Calculated properties

## c-BN, defect pair of a Mg dopant on a B site and a Mg dopant on a B site (Mg_{B}–Mg_{B}), charge -1, spin 1/2, about C2v symmetry, nucleus: B with 4 N at 1.46 to 1.60 Å, 1.46 Å from the atom with the most spin, mean of 2 alike
PBEsol on HSE06 geometries results
isotropic ¹¹B hyperfine coupling a: -10.7 MHz
axial ¹¹B hyperfine coupling b (A∥ = a + 2b): 1.51 MHz
net spin on the atom (in its Voronoi cell): 0.000 electrons

## 3C-SiC, defect pair of a vacant Si site and a B dopant on a Si site (Va_{Si}–B_{Si}), 3C polytype, charge -1, spin 1, about Cs symmetry, nucleus: B with 4 C at 1.66 to 1.79 Å, part of the defect, 4.96 Å from the atom with the most spin
r2SCAN on HSE06 geometries results
remark: the ground state is unsure; may be spin-contaminated; in a test radical the isotropic part was over 25% off the all-electron value
isotropic ¹¹B hyperfine coupling a: 8.26 MHz
axial ¹¹B hyperfine coupling b (A∥ = a + 2b): -0.62 MHz